Within r2SCAN+rVV10, one CO2 molecule in low-k organosilicate glass (SiCOH) with a 2:3 CH3:Si ratio (Si$_{27}$C$_{18}$O$_{45}$H$_{54}$ supercell) (bottleneck geometry for a single cell: centre to nearest atom of the empty glass 1.99 Å, shortest guest–glass separation O···H 2.29 Å) (remark: the glass is a bond-switching model; one of the path's saddles is unconfirmed, so the barrier may be too low; a lower path may be missing) is found to have a hopping distance for the barrier crossing of 3.0 Å, a greatest start-to-end displacement of an atom of the glass matrix in the activated hop of 1.2 Å, an E$_{TS}$ − E(shallower site) for that single hop at coarser settings of 0.16 eV and a single-hop migration barrier from the deeper site (coarser settings) of 0.22 eV. The reaction MoCl5 → MoCl4* + Cl* at a full inhibitor layer of 1,3-diisopropylimidazol-2-ylidene (bound by IiPr → C9H15N2* + ½ H2; 1.3 per nm²) on bare tungsten(110) (surface cell area 1.48 nm², p = 10 Pa) was studied in transition-state theory on optB88-vdW//r2SCAN+rVV10 (remark: not checked against measurements; an unconfirmed saddle; the inhibitors move aside, over an unknown barrier; with estimated vibrations), where its Arrhenius activation energy of the reaction from the adsorbed state at 400 °C equals 0.16 eV, its log10 of the forward rate constant from the adsorbed state (s⁻¹) at 400 °C equals 12.0 and its log10 of the reactive sticking probability at 400 °C equals 0.0. an unsupported 6-cation-layer slab model of the (11$\bar{2}$0) surface of α-Al$_2$O$_3$ (corundum, R$\bar{3}$c) (Miller indices referred to a 4.8 × 4.8 × 13.0 Å cell, 4 H$_2$O adsorbed per 36 Å² surface cell on each side) was studied in r2SCAN+rVV10 (remark: not checked against measurements; some molecules are loosely bound and turn easily; sensitive to the arrangement of H), where its effective CN in cation plane 1, counted from the surface of higher vacuum energy equals 5.8, its effective CN in cation plane 2, counted from the surface of higher vacuum energy equals 5.8, its effective CN in cation plane 3, counted from the surface of higher vacuum energy equals 5.8, its effective CN in cation plane 4, counted from the surface of higher vacuum energy equals 5.8, its effective CN in cation plane 5, counted from the surface of higher vacuum energy equals 5.8 and its effective CN in cation plane 6, counted from the surface of higher vacuum energy equals 5.8. Within PBEsol on HSE06 geometries, the model's 2 O atoms bonded to two Si and one Hf in the amorphous SiO2 in a stack of a-HfO$_2$/a-SiO$_2$ stack (remark: atoms' shifts narrowly missed their lab check; one small model of the interface; includes this model's interface dipole) is found to have a mean initial-state ΔBE(O 1s) relative to the a-HfO$_2$ interior average of 1.03 eV, a minimum O 1s binding-energy shift in the initial-state approximation, referenced to the mean line inside the amorphous HfO$_2$ layer of 0.95 eV and a highest initial-state O 1s binding energy shift with respect to the average inside the a-HfO$_2$ of 1.10 eV. Within r2SCAN-D4//ωB97X-D3(BJ), gaseous MoCp2 (name: bis(cyclopentadienyl)molybdenum) (remark: the singlet is spin-contaminated, so the true gap is probably about twice this) is found to have an electronic energy difference (singlet minus triplet) of 0.25 eV. Within r2SCAN+rVV10//rev-vdW-DF2, the reaction CH3C(CH)NC* → CH3CCH* + CN* on Ni/Si-terminated NiSi(111) (remark: not checked against measurements; the surface itself rearranges) is found to have a Δ$_r$E for separately adsorbed species of -0.40 eV. the gas-phase dissociative ionization e⁻ + RuMe(CO)2 → Ru(CO)2⁺ + CH3 + 2 e⁻ was studied in CCSD(T)//ωB97X-D3(BJ) (remark: not checked against measurements), where its 0 K thermochemical threshold energy equals 9.71 eV. Within PBE0-D3(BJ)/SMD//B3LYP-D4 with no outer waters, inner-sphere complex formation in water ([Ru(H$_2$O)$_6$]³⁺ + Br⁻ ⇌ [RuBr(H$_2$O)$_5$]²⁺ + H$_2$O) (remark: the same calculation in ωB97M-V/SMD missed its lab check; the method's mean absolute error on like measurements is 8.8 log units) is found to have a log stability constant (log₁₀ K) at 25 °C of 13.6. The reaction Si-N + HF → Si-F + H-N of one molecule with one Si-N bond in amorphous Si3N4 (at one 1.66 Å bond picked for a low transition state, with the attacked Si bonded to 4 N, and the leaving N to 3 Si at angles of 113° and 121° to the bond, at the transition state) was studied in r2SCAN+rVV10 (remark: a learned potential made the glass; the attacked bond doesn't fully break), where its net Bader charge of the silicon atom under attack equals 3.09 e, its net atomic charge of the leaving N from Bader analysis equals -2.28 e, its net atomic charge of the molecule's F from Bader analysis equals -0.82 e and its Bader charge of the transferred hydrogen equals 0.68 e. the initially bare anatase TiO$_2$(101) surface at an adsorbed HBr coverage of 1.7 nm⁻² (A = 1.16 nm² per surface cell) was studied in r2SCAN+rVV10 (remark: from a provisional projection), where its pre-modification mean ICOHP of the back bonds to Ti that survive, at surface O that becomes bonded to 1 added H equals -5.92 eV and its average O-Ti back-bond ICOHP after surface modification (unbroken bonds, surface O with 1 added H) equals -3.78 eV. Within rev-vdW-DF2, NHNH on Ru(10$\bar{1}$1) (remark: this method missed its lab check) is found to have a surface binding energy of the adsorbate, E$_b$ (negative if bound) of -3.41 eV and a ΔE$_f$ [NH$_3$(g)/H$_2$(g) reference] of -0.16 eV. Zr-doped wurtzite Al$_{0.75}$Sc$_{0.25}$N with Zr on 18.8% of cation sites and charge-compensating vacancies on 6.25% of cation sites (fully relaxed, single Al$_{24}$Sc$_{12}$Zr$_9$N$_{48}$ SQS) was studied in r2SCAN (remark: the same calculation in r2SCAN+rVV10 missed its lab check), where its ε$_{xx}$^∞ (x ⊥ c) equals 5.55 and its high-frequency dielectric constant parallel to the c axis equals 5.90. Within PBEsol ΔSCF on r2SCAN geometries, $\mathrm{Va_{B}}$ in BN (F$\bar{4}$3m) (charge -3, atom: B with 4 N at 1.46 to 1.62 Å, 2.5 Å from the defect) (remark: such values missed their lab check, which had only other elements) is found to have a B 1s core-electron binding energy shift (ΔCEBE) relative to the pristine lattice of -2.29 eV. An O atom (bonded to 3 Ga; 3.59 Å from the defect) at interstitial H (charge -1; as a hydroxyl; nearest metals Zn at 2.5 Å, Ga at 2.5 Å, In at 2.7 Å, Ga at 2.8 Å and Ga at 2.8 Å) in amorphous phase of In-Ga-Zn-O with 2:2:1 cation stoichiometry was studied in HSE06 on r2SCAN geometries (remark: such values missed their lab check; a learned potential made the glass; metals trap two of the electrons, and in HSE06 such forms are almost never as stable as charge +1), where its ¹⁷O C_Q equals 5.27 MHz. Fe(CO)⁻ formation through loss of neutral CO in DEA to gaseous Fe(CO)$_2$ was studied in CCSD(T)//ωB97X-D3(BJ) (remark: not checked against measurements; some of this molecule's thresholds have a large triples correction; spin-contaminated), where its 0 K thermochemical threshold energy equals 0.45 eV. The model's 2 O atoms bonded to one Al and one C in the amorphous Al2O3 in a stack of Al$_2$O$_3$ on a 4H-SiC(0001) substrate was studied in PBEsol on HSE06 geometries (remark: atoms' shifts narrowly missed their lab check; one small model of the interface), where its mean initial-state ΔBE(O 1s) relative to the a-Al$_2$O$_3$ interior average equals 0.24 eV, its minimum O 1s binding-energy shift in the initial-state approximation, referenced to the mean line inside the amorphous Al$_2$O$_3$ layer equals 0.07 eV and its highest initial-state O 1s binding energy shift with respect to the average inside the a-Al$_2$O$_3$ equals 0.40 eV.